First-principles data

Crystal  Space group  System  Theory  Remark  Result  measured
MgZnSe2  R-3m  -  DFT (r2SCAN)  -  effective mass of electrons 0.24 m_e  -
GeSiCSn  R3m  Bi at the Ge position (3-fold site), 1-in-8 replacement  DFT (PBE)  -  substitution energy 1.3 eV  -
pentaniobium trisilicide  P6₃/mcm  neutral vacancy on the Nb sublattice (8-fold site), niobium-rich, 32 atoms/cell  PET-OMAD-S (machine-learned potential)  -  formation energy 2.2 eV  -
Co3B  Pnma  -  SevenNet-l3i5 (machine-learned potential)  -  formation energy per atom -0.2 eV/atom  -
WMoS2Se2  Cm  sheet, 1 layer  DFT (LDA)  -  E_vac − E_CBM 4.1 eV  -
GaAlSbBi  P3m1  Pb at the Ga position, 1 in every 9, with +0.75% equibiaxial strain parallel to (0001) in the ordered crystal's frame  PBE+D3  doubtful: it includes the strain energy of another functional's geometry  substitution energy 0.6 eV  -
C40 tantalum disilicide(0001) surface  -  film thickness 10.9 Å  DFT (r2SCAN)  -  computed energy gap 0.0 eV  bulk TaSi2 (P6222): band gap = 0 eV (a metal, no gap)
Sc₂InAlN₄  P2/m  Sr at the Sc position (site 1 of 2), 1 in every 8, with -0.5% equibiaxial strain parallel to (001) in the ordered crystal's frame  DFT (r2SCAN)  doubtful: it includes the strain energy of another functional's geometry  substitution energy 6.6 eV  -
CdMnCl₄  C2/m  atomically thin sheet, 1-layer  DFT (LDA)  doubtful  effective mass of electrons 1.02 m_e  -
SnGe  P3m1  In substituting for Sn (site 2 of 4), under +1% of biaxial strain in the (0001) plane, 25% In  DFT (r2SCAN)  -  computed HOMO-LUMO gap 0.000 eV  -
In₅As₄Sb(100) surface  I-4m2  film thickness 4.4 Å  PBE+D3  -  E_vac − E_CBM 3.5 eV  -
GaAlP₂(11-20) surface  R3m  film thickness 7.8 Å  SevenNet-l3i5+D3(BJ) (machine-learned potential)  -  surface formation energy 1.1 J/m^2  -